Calculated properties

| Formula | Symmetry | Case | Method | Remark | Result | expt. |
|---|---|---|---|---|---|---|
| (010) orthorhombic Al2 Cu1 Mg1 Pd2 Y3 surface | Amm2, no. 38 | 12.3 Å thick | r2SCAN+rVV10 | - | electronic DOS in a window of about ±0.2 eV centered on the Fermi energy 0.606 states/eV per atom | - |
| PbMnBr4 | P2/m | sheet, 3 layers | HSE06+D3 | - | theoretical electronic band gap 3.8 eV | - |
| (100) tetragonal Ca1 Ir1 Ta1 surface | P4/nmm, no. 129 | 6.7 Å thick | DFT-r2SCAN | - | surface energy γ 1.7 J m⁻² | - |
| monoclinic Se4 Sn1 Zr1 | P2/c, no. 13 | two-dimensional structure, 1-layer slab | HSEsol | - | theoretical electronic band gap 1.1 eV | - |
| orthorhombic tin monotelluride | Pnma, no. 62 | two-dimensional structure, layer count 3 | DFT (LDA) | - | CBM depth below vacuum 3.9 eV | SnTe (Fm-3m): electron affinity 4.2 eV (8e+20 carriers per cm³, from Al-Al2O3-SnTe junction, tunnelling) |
| (110) orthorhombic lithium metasilicate surface | Cmc2_1, no. 36 | 9.3 Å thick | rigid-ion Morse (force field) | - | surface energy γ 1.0 J m⁻² | - |
| (100) orthorhombic Al2 As3 Ga1 surface | Pmn2_1, no. 31 | 4.0 Å thick | DFT (LDA) | doubtful: it includes the strain energy of another functional's geometry | surface energy γ 0.7 J m⁻² | - |
| B-niobia | C2/c, no. 15 | Ga dopant on a Nb site, sublattice concentration 1/8 | DFT-r2SCAN | - | substitution energy 7.6 eV | - |
| tetragonal Cu1 Ga2 La1 Zn1 | I-4m2, no. 119 | - | DFT-HSE06 | doubtful: it includes the strain energy of another functional's geometry | ΔEf -0.5 eV per atom | - |
| rhombohedral Au1 Co1 O2 | R-3m, no. 166 | - | DFT-PBEsol | - | ΔEf -0.8 eV per atom | - |
| (11-20) hexagonal Ag1 Pd1 Zr1 surface | P6_3/mmc, no. 194 | 9.4 Å thick | DFT-r2SCAN | - | theoretical electronic band gap 0.0 eV | - |
| (001) monoclinic Au2 Ni4 Sn7 surface | C2/m, no. 12 | 8.2 Å thick | DFT-r2SCAN | - | surface energy γ 1.0 J m⁻² | - |